{"compound": "Hf3Zr3CN", "space_group": "P3", "system": "1 + 1 superlattice", "method": "r2SCAN+rVV10", "remark": "doubtful: it includes the strain energy of another functional's geometry", "formation energy [eV/atom]": -0.81}
{"compound": "rhombohedral Y3Sc3Zn2N2", "space_group": "No. 166", "system": "superlattice with 1/1 periodicity", "method": "r2SCAN-L", "density of states within about 0.4 eV of the Fermi level [states/eV per atom]": 0.784}
{"compound": "trigonal TaCoNiAl", "space_group": "No. 156", "system": "superlattice with 3/3 periodicity", "method": "PET-OMat-S (machine-learned potential)", "volume [Å³/atom]": 13.2}
{"compound": "Mn2CoNiSi2", "space_group": "Pmc21", "system": "1 + 1 superlattice", "method": "PET-OMat-S (machine-learned potential)", "volume [Å³/atom]": 12.0}
{"compound": "tetragonal Zn4S2SeTe", "space_group": "No. 82", "method": "GGA-PBEsol", "electron effective mass [m_e]": 0.12}
{"compound": "orthorhombic Sr2La2CoRh", "space_group": "No. 38", "system": "superlattice with 1/1 periodicity", "method": "r²SCAN", "density [g/cm³]": 5.306, "mean distance to the nearest neighbour [Å]": 3.027, "lattice constant a [Å]": 4.095, "lattice constant b [Å]": 3.941, "lattice constant c [Å]": 23.85, "mean distance from Co to its 2 nearest neighbours [Å]": 2.831}
{"compound": "tetragonal TaTiIr2Rh2Zn2", "space_group": "No. 115", "system": "superlattice with 2/2 periodicity", "method": "AM05", "theoretical band gap [eV]": 0.00}
{"compound": "orthorhombic YCu2Ni2In", "space_group": "No. 44", "system": "superlattice with 1/1 periodicity", "method": "PET-OMat-S (machine-learned potential)", "bulk modulus [GPa]": 113}
{"compound": "tetragonal Ti4Ir", "space_group": "No. 87", "method": "r²SCAN", "formation energy [eV/atom]": -0.48}
{"compound": "GeSeS", "space_group": "P-4m2", "system": "2 + 2 superlattice", "method": "RPA@r2SCAN", "formation energy [eV/atom]": -0.37}
{"compound": "tetragonal BaPdRuSi2", "space_group": "No. 119", "method": "rMS-RPBEl", "formation energy [eV/atom]": -0.62}
{"compound": "triclinic Rh2SnSiS2", "space_group": "No. 2", "system": "superlattice with 4/4 periodicity", "method": "SOGGA11", "remark": "doubtful: it includes the strain energy of another functional's geometry", "formation energy [eV/atom]": -0.56}